First-principles data

rhombohedral Ba$_2$CuHg (space group R3m); r2SCAN; enthalpy of formation: -0.25 eV per atom